Simulation summary

With DFT-HSE06, we obtain for Nb$_{4}$Si$_{4}$TaTi (P4/m) an average volume per atom of 15.5 A^3/atom.

Calculations on CuScTe$_{2}$ (P$\bar{4}$2$_{1}$m) with DFT-PBEsol yield an average volume per atom of 23.8 A^3/atom.

Calculations on Nb$_{2}$PdS$_{4}$Se$_{2}$ (C2/m) (uniaxial strain ε = -1% along [010]) with r2SCAN+D3(BJ) yield an average volume per atom of 20.0 A^3/atom.

Calculations on CTa$_{2}$Zr (Cmmm) ((001) biaxial strain, ε = -1%) with DFT-HSE06 yield an average volume per atom of 15.9 A^3/atom.